DFT results

Compound, Space group, Method, Result
KFeH4P4O14, P-1, r2SCAN+U+rVV10, "rms displacement at 298 K (O, a) 0.116 Å; rms displacement at 298 K (O, b) 0.120 Å; rms displacement at 298 K (O, c) 0.114 Å"
CaSnS3, R-3, DFT-r2SCAN, "rms displacement at 298 K (Ca, c) 0.112 Å; rms displacement at 298 K (Ca, perpendicular to c) 0.106 Å; rms displacement at 298 K (Sn, c) 0.100 Å; rms displacement at 298 K (Sn, perpendicular to c) 0.089 Å; rms displacement at 298 K (S, c) 0.106 Å; rms displacement at 298 K (S, perpendicular to c) 0.103 Å"
CsPr(SO4)2, Pnna, DFT-r2SCAN, "rms displacement at 298 K (Cs, a) 0.137 Å; rms displacement at 298 K (Cs, b) 0.133 Å; rms displacement at 298 K (Cs, c) 0.141 Å; rms displacement at 298 K (Pr, a) 0.119 Å; rms displacement at 298 K (Pr, b) 0.106 Å; rms displacement at 298 K (Pr, c) 0.086 Å"
K2Sc2SnS6 (potassium scandium tin sulfide), C2/m, r2SCAN+rVV10, "rms displacement at 298 K (Sn, a) 0.086 Å; rms displacement at 298 K (Sn, b) 0.084 Å; rms displacement at 298 K (Sn, c) 0.106 Å; rms displacement at 298 K (S, a) 0.094 Å; rms displacement at 298 K (S, b) 0.094 Å; rms displacement at 298 K (S, c) 0.102 Å"
KAg2FeV2O8, P-3, r2SCAN+U, "rms displacement at 298 K (K, c) 0.121 Å; rms displacement at 298 K (K, perpendicular to c) 0.174 Å; rms displacement at 298 K (Ag, c) 0.131 Å; rms displacement at 298 K (Ag, perpendicular to c) 0.113 Å; rms displacement at 298 K (Fe, c) 0.103 Å; rms displacement at 298 K (Fe, perpendicular to c) 0.077 Å"
Cd2BeO3 (cadmium beryllium oxide), Cmc21, DFT-r2SCAN, "rms displacement at 298 K (O, a) 0.092 Å; rms displacement at 298 K (O, b) 0.088 Å; rms displacement at 298 K (O, c) 0.096 Å"
BaF (barium fluoride), Fddd, DFT-r2SCAN, "rms displacement at 298 K (Ba, a) 0.139 Å; rms displacement at 298 K (Ba, b) 0.133 Å; rms displacement at 298 K (Ba, c) 0.130 Å; rms displacement at 298 K (F, a) 0.143 Å; rms displacement at 298 K (F, b) 0.151 Å; rms displacement at 298 K (F, c) 0.141 Å"
CsV(SO4)2, P-3, r2SCAN+U, "rms displacement at 298 K (O, c) 0.137 Å; rms displacement at 298 K (O, perpendicular to c) 0.113 Å"
Cs2P2Se6, Immm, r2SCAN+rVV10, "rms displacement at 298 K (Cs, a) 0.169 Å; rms displacement at 298 K (Cs, b) 0.169 Å; rms displacement at 298 K (Cs, c) 0.173 Å; rms displacement at 298 K (P, a) 0.146 Å; rms displacement at 298 K (P, b) 0.167 Å; rms displacement at 298 K (P, c) 0.134 Å"
CaRh3B2 (calcium rhodium boride), P6/mmm, DFT-r2SCAN, "rms displacement at 298 K (Ca, c) 0.071 Å; rms displacement at 298 K (Ca, perpendicular to c) 0.102 Å; rms displacement at 298 K (Rh, c) 0.062 Å; rms displacement at 298 K (Rh, perpendicular to c) 0.060 Å; rms displacement at 298 K (B, c) 0.066 Å; rms displacement at 298 K (B, perpendicular to c) 0.077 Å"
orthoferrite TmFeO3, -, r2SCAN+U, "rms displacement at 298 K (Tm, a) 0.059 Å; rms displacement at 298 K (Tm, b) 0.075 Å; rms displacement at 298 K (Tm, c) 0.068 Å; rms displacement at 298 K (Fe, a) 0.062 Å; rms displacement at 298 K (Fe, b) 0.062 Å; rms displacement at 298 K (Fe, c) 0.063 Å"
orthorhombic perovskite CaZrS3, -, DFT-r2SCAN, "rms displacement at 298 K (Ca, a) 0.096 Å; rms displacement at 298 K (Ca, b) 0.134 Å; rms displacement at 298 K (Ca, c) 0.118 Å; rms displacement at 298 K (Zr, a) 0.085 Å; rms displacement at 298 K (Zr, b) 0.087 Å; rms displacement at 298 K (Zr, c) 0.094 Å"
ScIrO4, P21/c, DFT-r2SCAN, "rms displacement at 298 K (O, a) 0.078 Å; rms displacement at 298 K (O, b) 0.073 Å; rms displacement at 298 K (O, c) 0.076 Å"
intermetallic CaPtGa2, Cmcm, DFT-r2SCAN, "rms displacement at 298 K (Ga, a) 0.090 Å; rms displacement at 298 K (Ga, b) 0.118 Å; rms displacement at 298 K (Ga, c) 0.085 Å"
Zn2GeSe4, I-42m, DFT-r2SCAN, "rms displacement at 298 K (Zn, c) 0.115 Å; rms displacement at 298 K (Zn, perpendicular to c) 0.113 Å; rms displacement at 298 K (Ge, c) 0.087 Å; rms displacement at 298 K (Ge, perpendicular to c) 0.101 Å; rms displacement at 298 K (Se, c) 0.104 Å; rms displacement at 298 K (Se, perpendicular to c) 0.101 Å"
AgScSeS, R3m, DFT-r2SCAN, "rms displacement at 298 K (Ag, c) 0.101 Å; rms displacement at 298 K (Ag, perpendicular to c) 0.244 Å; rms displacement at 298 K (Sc, c) 0.109 Å; rms displacement at 298 K (Sc, perpendicular to c) 0.100 Å; rms displacement at 298 K (Se, c) 0.106 Å; rms displacement at 298 K (Se, perpendicular to c) 0.102 Å"
SmAlO3 perovskite, -, DFT-r2SCAN, "rms displacement at 298 K (O, a) 0.071 Å; rms displacement at 298 K (O, b) 0.068 Å; rms displacement at 298 K (O, c) 0.068 Å"
ordered Sr0.5Ca0.5O, R-3m, DFT-r2SCAN, "rms displacement at 298 K (Sr, c) 0.074 Å; rms displacement at 298 K (Sr, perpendicular to c) 0.071 Å; rms displacement at 298 K (Ca, c) 0.073 Å; rms displacement at 298 K (Ca, perpendicular to c) 0.077 Å; rms displacement at 298 K (O, c) 0.082 Å; rms displacement at 298 K (O, perpendicular to c) 0.082 Å"
Cu2InAlSe4 (copper indium aluminum selenide), I-4, DFT-r2SCAN, "rms displacement at 298 K (Cu, c) 0.132 Å; rms displacement at 298 K (Cu, perpendicular to c) 0.136 Å; rms displacement at 298 K (In, c) 0.106 Å; rms displacement at 298 K (In, perpendicular to c) 0.109 Å; rms displacement at 298 K (Al, c) 0.098 Å; rms displacement at 298 K (Al, perpendicular to c) 0.101 Å"
NaEuGeO4, Pnma, DFT-r2SCAN, "rms displacement at 298 K (Na, a) 0.118 Å; rms displacement at 298 K (Na, b) 0.109 Å; rms displacement at 298 K (Na, c) 0.103 Å; rms displacement at 298 K (Eu, a) 0.071 Å; rms displacement at 298 K (Eu, b) 0.074 Å; rms displacement at 298 K (Eu, c) 0.078 Å"
Ca9O2F14, P-3, DFT-r2SCAN, "rms displacement at 298 K (Ca, c) 0.084 Å; rms displacement at 298 K (Ca, perpendicular to c) 0.086 Å; rms displacement at 298 K (O, c) 0.087 Å; rms displacement at 298 K (O, perpendicular to c) 0.082 Å; rms displacement at 298 K (F, c) 0.103 Å; rms displacement at 298 K (F, perpendicular to c) 0.105 Å"
Y2Co(SO4)2(TeO3)2, P-1, r2SCAN+U, "rms displacement at 298 K (Y, a) 0.086 Å; rms displacement at 298 K (Y, b) 0.080 Å; rms displacement at 298 K (Y, c) 0.084 Å; rms displacement at 298 K (Co, a) 0.085 Å; rms displacement at 298 K (Co, b) 0.088 Å; rms displacement at 298 K (Co, c) 0.083 Å"
Rb3NaTh2S6 (rubidium sodium thorium sulfide), C2/m, r2SCAN+rVV10, "rms displacement at 298 K (Th, a) 0.087 Å; rms displacement at 298 K (Th, b) 0.086 Å; rms displacement at 298 K (Th, c) 0.094 Å; rms displacement at 298 K (S, a) 0.109 Å; rms displacement at 298 K (S, b) 0.109 Å; rms displacement at 298 K (S, c) 0.107 Å"
SrCo2(AsO4)2, R-3, r2SCAN+U, "rms displacement at 298 K (Sr, c) 0.119 Å; rms displacement at 298 K (Sr, perpendicular to c) 0.149 Å; rms displacement at 298 K (Co, c) 0.097 Å; rms displacement at 298 K (Co, perpendicular to c) 0.070 Å; rms displacement at 298 K (As, c) 0.081 Å; rms displacement at 298 K (As, perpendicular to c) 0.069 Å"
CuNb3O8 (copper niobium oxide), P21/c, DFT-r2SCAN, "rms displacement at 298 K (O, a) 0.085 Å; rms displacement at 298 K (O, b) 0.081 Å; rms displacement at 298 K (O, c) 0.084 Å"
MgZnSeS, R3m, DFT-r2SCAN, "rms displacement at 298 K (Mg, c) 0.114 Å; rms displacement at 298 K (Mg, perpendicular to c) 0.112 Å; rms displacement at 298 K (Zn, c) 0.113 Å; rms displacement at 298 K (Zn, perpendicular to c) 0.115 Å; rms displacement at 298 K (Se, c) 0.101 Å; rms displacement at 298 K (Se, perpendicular to c) 0.100 Å"
SrLaAuTe3 (strontium lanthanum gold telluride), Pnma, r2SCAN+rVV10, "rms displacement at 298 K (Au, a) 0.155 Å; rms displacement at 298 K (Au, b) 0.208 Å; rms displacement at 298 K (Au, c) 0.158 Å; rms displacement at 298 K (Te, a) 0.118 Å; rms displacement at 298 K (Te, b) 0.114 Å; rms displacement at 298 K (Te, c) 0.109 Å"
Er3NiGaS7 (erbium nickel gallium sulfide), P63, DFT-r2SCAN, "rms displacement at 298 K (Er, c) 0.088 Å; rms displacement at 298 K (Er, perpendicular to c) 0.090 Å; rms displacement at 298 K (Ni, c) 0.091 Å; rms displacement at 298 K (Ni, perpendicular to c) 0.089 Å; rms displacement at 298 K (Ga, c) 0.076 Å; rms displacement at 298 K (Ga, perpendicular to c) 0.091 Å"
BaPtF, R-3m, DFT-r2SCAN, "rms displacement at 298 K (Ba, c) 0.099 Å; rms displacement at 298 K (Ba, perpendicular to c) 0.099 Å; rms displacement at 298 K (Pt, c) 0.099 Å; rms displacement at 298 K (Pt, perpendicular to c) 0.081 Å; rms displacement at 298 K (F, c) 0.118 Å; rms displacement at 298 K (F, perpendicular to c) 0.132 Å"
Ca3Mg2Cu2As4 (calcium magnesium copper arsenide), P-3m1, DFT-r2SCAN, "rms displacement at 298 K (As, c) 0.095 Å; rms displacement at 298 K (As, perpendicular to c) 0.081 Å"
olivine-type Mn2GeSe4, -, DFT-r2SCAN, "rms displacement at 298 K (Mn, a) 0.125 Å; rms displacement at 298 K (Mn, b) 0.127 Å; rms displacement at 298 K (Mn, c) 0.121 Å; rms displacement at 298 K (Ge, a) 0.102 Å; rms displacement at 298 K (Ge, b) 0.104 Å; rms displacement at 298 K (Ge, c) 0.085 Å"
LaRuGe3 (lanthanum ruthenium germanide), I4mm, DFT-r2SCAN, "rms displacement at 298 K (La, c) 0.084 Å; rms displacement at 298 K (La, perpendicular to c) 0.082 Å; rms displacement at 298 K (Ru, c) 0.067 Å; rms displacement at 298 K (Ru, perpendicular to c) 0.067 Å; rms displacement at 298 K (Ge, c) 0.082 Å; rms displacement at 298 K (Ge, perpendicular to c) 0.091 Å"